First-principles data

With HSE06 on r2SCAN+rVV10 geometries, we obtain for polar orthorhombic (Pca21) Hf0.5Zr0.5O2 with Gd on 6.25% of the cation sites and compensating vacancies on 1.56% of the O sites (clamped to the polar phase's (111) plane at +2% biaxial strain, in its own lowest orientation, one quasi-random Hf15Zr15Gd2O63 cell) (remark: not checked against measurements) an energy relative to the polar Pca21 film of 0.0 meV per formula unit.
Calculations on a substitutional fluorine impurity (F_O) in amorphous InGaZnO4 prepared by melt quenching at 270 K/ps (charge -1, as a fluoride ion, with two electrons trapped near it, with F bonded to Ga at 2.05 Å, Ga at 2.09 Å, Zn at 2.21 Å) with r²SCAN (remark: a learned potential made the glass; the ion has left its site, so it's more like an interstitial near a neutral vacancy) yield a highest harmonic wavenumber of the defect's atoms, with the host held of 346 cm-1 and a Bader charge of that F of -0.81 e.
With r2SCAN+rVV10, we obtain for the reaction Hf-O + NH3 → Hf-NH2 + H-O of one molecule with one Hf-O bond in non-crystalline HfO2 (3-bond average, typical sites) (remark: barely checked against measurements; a learned potential made the glass; probably about 0.2 eV too low, to judge by coupled cluster on molecules; the search is unsure in glasses with a metal; at some sites the attacked bond doesn't fully break) a transition-state energy (relative to the free gas and the empty glass) of 2.53 eV.
With ωB97M-V without VV10//ωB97X-D3(BJ), we obtain for gaseous SnCl2(NMe2) (name: dichloro(dimethylamido)tin) a dipole moment of 6.30 D.
With transition-state theory on rev-vdW-DF2//r2SCAN+rVV10, we obtain for the reaction MoOF4 → MoF4* + O* at a full inhibitor layer of aniline (bound by aniline → C6H6N* + ½ H2; 2.6 per nm²) on bare Mo(110) (1.54 nm² cell, gas at 10 Pa) (remark: not checked against measurements; an unconfirmed saddle; each molecule is taken to wait as the bound ion; its electronic state is in doubt; the adsorbed precursor is ionized, so this holds only at about one per cell; the product can fall back, so it assumes a further step that takes 1 s; with estimated vibrations) a log10 of the net rate per site in s⁻¹, ignoring competing reactions (250 °C) of -6.3, a log10 of the net rate per site in s⁻¹, ignoring competing reactions (400 °C) of -7.1 and a log10 of the net rate per site in s⁻¹, ignoring competing reactions (550 °C) of -8.2.
Calculations on a single oxygen vacancy flanked by 2 N that substitute for 2 O, near the interface of amorphous Al2O3 on amorphous InGaZnO4 (at a depth of 0.6 Å in amorphous Al2O3 from interface 1) with HISS (remark: one site in one model; a lower structure may be missing; a nearby site is lower; a lower state of another sort isn't counted; the defect moves or rebonds away from this site; includes a wider rearrangement of the stack; not checked against measurements) yield a passivation reaction energy (negative if exothermic) exchanging atoms with N2 molecules and O2 molecules (Fermi level at mid-gap of amorphous InGaZnO4) of 8.77 eV.
With scalar-relativistic r2SCAN, we obtain for a neutral B atom interacting with a neutral K atom in vacuum (lowest-lying electronic state obtained) a highest occupied orbital energy (0.3 Å apart) of -2.96 eV, a highest occupied orbital energy (0.35 Å apart) of -3.18 eV, a highest occupied orbital energy (0.4 Å apart) of -3.25 eV, a highest occupied orbital energy (0.45 Å apart) of -3.23 eV, a highest occupied orbital energy (0.5 Å apart) of -3.15 eV and a highest occupied orbital energy (0.6 Å apart) of -3.98 eV.
Calculations on a Ga atom (neighbours O at 1.83, 1.83, 1.85 and 1.97 Å; nearest metal Ga at 3.04 Å; 4.5 Å from the defect) at an O vacancy holding two H (charge +1; as H2; the missing O was bonded to 3 Ga; nearest metals Ga at 2.2 Å, Ga at 2.2 Å, Ga at 2.5 Å, In at 3.5 Å and Ga at 3.7 Å) in amorphous InGaO_x (In/Ga = 1/5) with LAK on r2SCAN geometries (remark: not checked against measurements; a learned potential made the glass; it may ionize in a larger cell; the isotropic part lacks core polarization; this form is never the stable one in HSE06) yield an isotropic ⁶⁹Ga hyperfine coupling of 46.0 MHz, a principal ⁶⁹Ga hyperfine value (smallest in size) of 44.3 MHz, a principal ⁶⁹Ga hyperfine value (middle in size) of 44.4 MHz and a principal ⁶⁹Ga hyperfine value (largest in size) of 49.2 MHz.
With r²SCAN, we obtain for the fluorine–vacancy complex (F_O–V_O) in cubic indium(III) oxide (in the q = +1 charge state) (remark: such values missed their lab check) an initial-state O 1s binding-energy shift from the perfect crystal (one atom 2.1 Å from the defect's centre) of 0.80 eV, an initial-state O 1s binding-energy shift from the perfect crystal (one atom 3.0 Å from the defect's centre) of 0.42 eV, an initial-state O 1s binding-energy shift from the perfect crystal (one atom 3.2 Å from the defect's centre, the lower in value of 2 sorts there) of 0.58 eV, an initial-state O 1s binding-energy shift from the perfect crystal (one atom 3.2 Å from the defect's centre, the higher in value of 2 sorts there) of 0.69 eV, an initial-state O 1s binding-energy shift from the perfect crystal (one atom 3.4 Å from the defect's centre) of 0.37 eV and an initial-state O 1s binding-energy shift from the perfect crystal (one atom 4.0 Å from the defect's centre) of 0.53 eV.
Calculations on ligand dissociation (Al(N(CH3)2)3Br* → Al(N(CH3)2)2Br* + N(CH3)2*) on the Al termination of Al3Ta(110) with RPBE//rev-vdW-DF2 (remark: this method puts whole depositions too far uphill) yield a reaction energy (each species adsorbed separately) of -1.26 eV.
With r2SCAN+rVV10, we obtain for the band of the O-H stretch of weakly hydrogen-bonded OH bonded to Si (one mode per cell) at the reacting site after the step O-H* + Hf(OMe)4 → O-Hf(OMe)3* + MeOH on low-cristobalite SiO2(101) (single-silanol coverage: 4.9 nm⁻²) (slab model with a cell area of 1.6 nm²) (remark: such values missed their lab check in r2SCAN+rVV10; the product may have lower forms) a harmonic wavenumber of 3741 cm-1 and a harmonic wavenumber with D in place of H of 2725 cm-1.
With HSE06 ΔSCF on r2SCAN geometries, we obtain for an O atom (neighbours Zn at 1.97 Å (which has 4 O), In at 2.10 Å (5 O), In at 2.14 Å (5 O), In at 2.62 Å (5 O); 2.54 Å from the defect) at an O vacancy holding two H (charge 0; as two H on metals; the missing O was bonded to 3 In and 1 Zn; nearest metals Zn at 1.9 Å, In at 2.1 Å, In at 2.2 Å, In at 2.7 Å and Zn at 3.2 Å) in amorphous InZnO_x (In/Zn = 1/1) (remark: not checked against measurements; a learned potential made the glass) a core-level O 1s binding-energy shift (relative to its element's mean in the defect-free film) of -0.16 eV.
With ωB97X-D3(BJ), we obtain for gaseous LaF⁻ (doublet, anion of: lanthanum monofluoride) a zero-point energy of 0.029 eV and a harmonic wavenumber of 473 cm-1.
Calculations on SiF4(ads) on clean Ru(0001) (undissociated, 0.99 molecules/nm²) with vdW-DF2 (remark: the same calculation in r2SCAN+rVV10 missed its lab check) yield an adsorption energy (negative if bound) of -0.23 eV.
Calculations on the fourth intermediate in the aqueous cleavage of the Si-O bond of Si(OSi(OH)3)F2-OSi(OH)3 (a cluster model of SiO2) by F⁻ (3 further explicit waters, etchant at 1 mol/L, associative path; at this point: adduct) with B3LYP-D4/C-PCM yield a Si-O distance (bond to the leaving group) of 1.741 Å.
Calculations on the ligand transfer F* + HCl → Cl* + HF, which hands Cl to a top Al atom (originally bonded to 2 O and 2 F) on surface-fluorinated α-Al2O3(0001), 10.2 F nm⁻² (in-plane supercell area: 1.37 nm2) with r2SCAN+rVV10 (remark: the starting site has a lower form) yield a length of the new Cl-Al bond in the product of 2.06 Å.
Calculations on interstitial H in amorphous In-Zn-O with an In/Zn atomic ratio of 1/3 (153-atom cell, configuration 1, Fermi energy at the conduction band edge, ½H2 reference) with DD-PBE0 (remark: a learned potential made the glass; not checked against measurements) yield a formation energy at the most stable site (charge +1) of -0.89 eV and a formation energy at the most stable site (charge -1, counting only the hydride at -1) of 0.75 eV.
With PBEsol on rescaled r2SCAN geometries, we obtain for hydrogen trapped by the rhodium vacancy in rhodium aluminide (RhAl) (space group Pm-3m, #221) (1 Rh and 4 Al around the hydrogen atom) (remark: not checked against measurements) a binding energy of interstitial H to the vacancy (positive if they attract, without zero-point energy) of 0.81 eV and a binding energy of interstitial H to the vacancy (positive if they attract, with zero-point energy from r2SCAN) of 0.79 eV.
With LAK on r2SCAN geometries, we obtain for an O atom (bonded to 2 Ga and 2 Zn; 3.36 Å from the defect) at an O vacancy (charge +2; the missing O was bonded to 2 Ga and 2 Zn; nearest metals Zn at 1.6 Å, Zn at 2.1 Å, Ga at 2.4 Å, Ga at 2.9 Å and Zn at 3.1 Å) in amorphous Ga-Zn oxide (Ga:Zn = 1:2) (remark: such values missed their lab check; a learned potential made the glass; includes a lasting rearrangement of the glass) a quadrupole coupling C_Q of ¹⁷O of -2.61 MHz.
With HSE06 on r2SCAN geometries, we obtain for an O atom (bonded to 3 Zn; 2.75 Å from the defect) at interstitial H (charge +1; as a hydroxyl; nearest metals In at 2.6 Å, In at 2.7 Å, Zn at 2.7 Å, Zn at 2.8 Å and Zn at 3.0 Å) in amorphous multicomponent oxide with In, Ga and Zn cations in a mole ratio of 2:1:2 (remark: such values missed their lab check; a learned potential made the glass) a quadrupole coupling C_Q of ¹⁷O of 3.15 MHz.
Calculations on gaseous ZrCl4(C2H4) (name: tetrachloro(ethylene)zirconium) with ωB97M-V//ωB97X-D3(BJ) yield a change in the anion's energy on relaxing from the neutral's geometry of -0.80 eV.
Calculations on the gas-phase dissociation Te(NH2)⁻ → Te + NH2⁻ with ωB97M-V//ωB97X-D3(BJ) (remark: not checked against measurements) yield a dissociation energy at 0 K of 3.11 eV.
Calculations on clean and atomically smooth fcc Rh(511) surface (smallest surface unit cell) with r²SCAN yield a relaxation of the top interlayer spacing (negative if it contracts) of -7.4 %.
Calculations on a surface Si atom (bonded to 4 Ni and Si, and to O of the adsorbate; 0.1 Å above the adsorbate-free surface's top heavy atom; one of 2 alike) beside intact adsorbed O3 on bare Pnma-NiSi(010) (shortest cell edge along b) (θ = 0.89 nm⁻²) with r2SCAN ΔSCF on r2SCAN+rVV10 geometries (remark: its lab check passed, but had no case like this; the thin slab distorts; the surface is metastable, as it has a lower form; at best metastable, as a reacted form is lower) yield a core-level Si 2p3/2 binding energy (from the Fermi level, calibrated to one measured line) of 99.69 eV, a core-level Si 2p3/2 binding-energy shift (relative to the substrate's own line) of 0.12 eV, an initial-state part of the Si 2p3/2 shift (relative to the substrate's own line) of -0.06 eV and a final-state (screening) part of the Si 2p3/2 shift (relative to the substrate's own line) of 0.18 eV.
With RPBE, we obtain for Y on Ir's site in fcc Ir (space group Fm-3m) (remark: the same calculation in PBEsol missed its lab check) an isotropic principal value of the elastic dipole (positive if it expands the crystal) of 17.7 eV.
Calculations on Hf-substituted perovskite SrTiO3 (1 Hf on Ti sites per 4 formula units) ((110) epitaxial film at a biaxial misfit strain of +2%, P1 phase) with HSE06 on r2SCAN+rVV10 geometries (remark: not checked against measurements; for one orientation of the dopants) yield a calculated band gap of 3.9 eV.
Calculations on a neutral Rb atom interacting with a neutral Hf atom in vacuum (lowest state found, referenced to the free atoms) with scalar-relativistic ωB97M-V (remark: not checked against measurements; lacks spin-orbit coupling, which matters here) yield an interaction energy (1.1 Å apart) of 146.8 eV, an interaction energy (1.2 Å apart) of 97.85 eV, an interaction energy (1.3 Å apart) of 66.34 eV, an interaction energy (1.4 Å apart) of 45.53 eV, an interaction energy (1.5 Å apart) of 31.64 eV and an interaction energy (1.6 Å apart) of 22.09 eV.
Calculations on Zn0.67Mg0.33O (wurtzite, [V_O] = 6.25% of O sites, uncompensated) (no applied stress, one SQS realization with cell contents Zn32Mg16O45) with DFT-LDA (remark: not checked against measurements) yield a lattice constant a of 3.174 Å and a lattice constant c of 5.047 Å.
Calculations on the polar Pca2₁ phase of HfO2 with 12.5 cat.% La and 6.25 cat.% W (cell and ions relaxed to zero stress, single Hf26La4W2O64 SQS cell, single-domain state, 1 along the long axis, 3 along P measured from the fluorite phase) with DFT-LDA (remark: not checked against measurements) yield a piezoelectric constant e33 of -1.80 C/m², a piezoelectric constant e31 of -1.65 C/m², a piezoelectric constant e32 of -1.23 C/m², a piezoelectric constant e15 of -0.12 C/m² and a piezoelectric constant e24 of 0.71 C/m².
Calculations on a freestanding (112)-oriented tetragonal Hf0.5Zr0.5O2 (P42/nmc) thin film with a thickness of 8 cation layers (indexed with a = 3.6 Å, b = 3.6 Å, c = 5.2 Å, alternating Hf/Zr layers, coverage of 3 NH3 per 37 Å² surface cell on each side) with LDA on r2SCAN+rVV10 geometries (remark: not checked against measurements) yield an energy of the crystal that it was cut from relative to the bulk monoclinic (P21/c) phase of 84.7 meV per cation.
Calculations on the etch step (*Si)2(*SiCl)SnCl + HCl(g) → (*Si)(*SiCl)SnCl2 + *SiH (HCl breaking the Sn-Si back bond; Sn in place of the reacting Si atom) on dimerized Si(100)-(2×1) with one terminal Si-Cl bond per dimer atom (lateral cell size: 1.18 nm²) with r2SCAN+rVV10 yield a length of the new Sn-Cl bond in the product of 2.34 Å and a length of the new Si-H bond in the product of 1.48 Å.
Calculations on the reaction PtSi(s) + Pt(CH3)3Cp(g) → Pt2Si(s) + 9/2 C(s) + 7/2 CH4(g) with RPBE//rev-vdW-DF2 (remark: this method missed its lab check, putting depositions too far uphill) yield an electronic reaction energy of -5.15 eV, a reaction free energy with each gas at 1 bar (200 °C) of -6.45 eV, a reaction free energy with each gas at 1 bar (300 °C) of -6.69 eV and a reaction free energy with each gas at 1 bar (400 °C) of -6.92 eV.